{"formula": "orthorhombic BaCaZn2", "sg": "Pmc21", "xc": "r2SCAN", "formation energy [eV per atom]": -0.19}
{"formula": "monoclinic La6Pt3Ag", "sg": "P21/m", "xc": "r2SCAN", "formation energy [eV per atom]": -0.81}
{"formula": "cubic BaSrSn", "sg": "F-43m", "xc": "r2SCAN", "formation energy [eV per atom]": -0.72}
{"formula": "wolframite-type MgMoO4", "xc": "r2SCAN", "formation energy [eV per atom]": -2.49, "observed": "MgMoO4 (C2/m): formation enthalpy -329.9 kcal/mol (298 K)"}
{"formula": "rhombohedral Li2PbP2O7", "sg": "R32", "xc": "r2SCAN", "formation energy [eV per atom]": -2.30}
{"formula": "tetragonal TaIrAl2", "sg": "P4/mmm", "xc": "r2SCAN", "formation energy [eV per atom]": -0.67}
{"formula": "monoclinic KAcSnS4", "sg": "P21/m", "xc": "r2SCAN+rVV10", "formation energy [eV per atom]": -1.50}
{"formula": "orthorhombic La2Mg4NiCu", "sg": "Amm2", "xc": "r2SCAN", "formation energy [eV per atom]": -0.19}